DFT results

clean (0001) surface of ruthenium, reaction MoO2Cl2 → MoO2Cl2* (between the inhibitors) at a full inhibitor layer of (dimethylamino)trimethylsilane (bound by SiMe3(NMe2) → SiC5H14N* + ½ H2; 1.9 per nm²), 1.57 nm² cell, gas at 10 Pa by transition-state theory on optB88-vdW//r²SCAN+rVV10 (remark: not checked against measurements; a lower path may exist; from a constrained structure, not a true saddle; the inhibitors move aside, over an unknown barrier; the product can fall back, so it assumes a further step that takes 1 s; the top may be a constrained point on the way into the layer; with estimated vibrations) -> log10 of the net rate per site in s⁻¹, ignoring competing reactions (250 °C) 4.1, log10 of the net rate per site in s⁻¹, ignoring competing reactions (400 °C) 2.5, log10 of the net rate per site in s⁻¹, ignoring competing reactions (550 °C) -0.4